Calculated properties

Formula	Space group	Case	Theory	Result
U2N2Te	I4/mmm	(101) surface, 3.7 Å film	r2SCAN meta-GGA	density of states within about 0.2 eV of the Fermi energy 0.472 states/eV per atom; degree of spin polarisation around EF 100 %; largest local magnetic moment (spin contribution) 1.964 Bohr magnetons
Rh4NbHf5	P4/mmm	(110) surface, 9.3 Å film	DFT (PBEsol)	density of states within about 0.2 eV of the Fermi energy 0.833 states/eV per atom
NiPdIr2	R-3m	(11-20) surface, 6.7 Å film	vdW-DF-cx	density of states within about 0.2 eV of the Fermi energy 1.827 states/eV per atom
BaGa2Ge2	Cmcm	(010) surface, 10.7 Å film	DFT (PBEsol)	density of states within about 0.2 eV of the Fermi energy 0.379 states/eV per atom
SrInSn4	Immm	-	DFT (PBEsol)	density of states within about 0.2 eV of the Fermi energy 0.415 states/eV per atom; G_VRH 20.30 GPa; aggregate Young's modulus Y (VRH) 52.54 GPa; isotropic Poisson ratio (VRH) 0.294; polycrystalline P-wave velocity 3.237 km s⁻¹; polycrystalline transverse sound velocity 1.749 km s⁻¹
TiWC2	P31m	(10-10) surface, 5.9 Å film	TM	density of states within about 0.2 eV of the Fermi energy 0.668 states/eV per atom
MnFe6Al5	-	(010) film, about 12 Å thick ({110} on the underlying cubic axes), with Ga for the outermost Al	DFT-LDA	density of states within about 0.2 eV of the Fermi energy 1.181 states/eV per atom; degree of spin polarisation around EF -12.52 %; largest local magnetic moment (spin contribution) 1.886 Bohr magnetons
Mo3Cr4	I4/mmm	(110) surface, 4.2 Å film	r2SCAN meta-GGA	density of states within about 0.2 eV of the Fermi energy 1.179 states/eV per atom
RhCa2N2	I4/mmm	-	optB88-vdW	density of states within about 0.2 eV of the Fermi energy 0.733 states/eV per atom; G_VRH 47.84 GPa; aggregate Young's modulus Y (VRH) 121.9 GPa; elastic constant C11 118.5 GPa; elastic constant C12 62.54 GPa; elastic constant C13 61.71 GPa
Ni5SrP2	Immm	(100) surface, 9.1 Å film	r2SCAN meta-GGA	density of states within about 0.2 eV of the Fermi energy 0.654 states/eV per atom
Ca2YAg	P4mm	(110) surface, 5.2 Å film	r2SCAN meta-GGA	density of states within about 0.2 eV of the Fermi energy 0.907 states/eV per atom
V2Sc	I4/mmm	(101) surface, 9.0 Å film	HSE06 hybrid DFT	density of states within about 0.2 eV of the Fermi energy 0.686 states/eV per atom